With r2SCAN, we obtain for H interstitial in amorphous In-Ga-Sn-O (In:Ga:Sn = 4:1:1) (remark: a learned potential made the glass; not checked against measurements; the RPA puts such levels lower in energy) a s.d. across samples of the charge transition level (CTL) for +1/-1 (each charge at its own lowest-energy site, hydride-only data for charge -1) of 0.11 eV.

With r2SCAN, we obtain for H interstitial in amorphous In-Sn-Zn-O (In:Sn:Zn = 4:1:1) (remark: a learned potential made the glass; not checked against measurements; the RPA puts such levels lower in energy; some of its traps are shallow in r2SCAN, and may ionise in a larger cell) a sample-to-sample standard deviation of the ε(+1/-1) charge transition level, each charge state at its most stable site of 0.08 eV.

Calculations on amorphous indium hafnium oxide (In:Hf = 5:1 in atomic ratio) with interstitial hydrogen with HSE06 (relaxed in HSE06) (remark: a learned potential made the glass; not checked against measurements; the RPA puts such levels lower in energy; some of its traps are shallow in r2SCAN, and may ionise in a larger cell) yield a sample-to-sample standard deviation of the ε(+1/-1) charge transition level, each charge state at its most stable site of 0.20 eV.